[r2SCAN+rVV10] Ni6Cu3Sn2Sb (space group P-3m1), (10-10) surface, 7.2 Å film: surface energy γ = 1.65 J/m2
[r2SCAN+SOC] A15 V3Pd, point defect As_Pd, with 25% arsenic: electronic density of states near the Fermi level (within about 0.4 eV) = 0.963 states/eV per atom
[r2SCAN] Co3Zn(11-20) (space group R-3m), film thickness 3.8 Å: surface energy γ = 2.20 J/m2
[r2SCAN] Nb2RuB2 (space group P4/mnc), C substituting for B, 1 in 16: electronic density of states near the Fermi level (within about 0.4 eV) = 0.538 states/eV per atom
[PBEsol] Y8Ag2Ga, (100) film, about 8 Å thick (on the ordered crystal's own axes): cell parameter a = 5.115 Å, b-axis length = 6.834 Å, average nearest-neighbor distance = 2.923 Å, vertical height h between the lowest and highest atoms = 6.191 Å
[HSE06+D3(BJ)] ZrSnS4 (space group P1), Bi substituting for Sn (site 1 of 2), 1 in 4: substitutional energy = 1.30 eV
[r2SCAN] Au4Ga3Sn3 (space group P3m1), neutral Ga-on-Au antisite (site 2 of 4), 40-atom cell, from the pure elements: ΔE_f = 0.66 eV
[r2SCAN] Ba3FeSn2O9 (space group P-3m1): electronic density of states near the Fermi level (within about 0.4 eV) = 0.103 states/eV per atom, spin polarisation in the vicinity of the Fermi level = 92.11 %, maximum atom-resolved spin moment = 3.461 μB
[PBEsol] ScMnRh6 (space group Pmmm), neutral point defect Sc_Mn, periodic cell with 32 atoms: electronic density of states near the Fermi level (within about 0.4 eV) = 1.026 states/eV per atom, spin polarisation in the vicinity of the Fermi level = 5.13 %, net μ_spin per cell = 2.623 μB, maximum atom-resolved spin moment = 2.866 μB
[r2SCAN+rVV10] Sc3TiN4 (space group Cmmm), neutral point defect V_Sc (site 1 of 2), periodic cell with 32 atoms: electronic density of states near the Fermi level (within about 0.4 eV) = 0.107 states/eV per atom
[AM05] MgLa2Ir3Ge4 (space group P-4m2), Cd substituting for Mg, 1 in 4: electronic density of states near the Fermi level (within about 0.4 eV) = 0.601 states/eV per atom
[TASK] strontium tellurate(001) (space group Pbcn), film thickness 7.6 Å: conduction band minimum below the vacuum level = 3.16 eV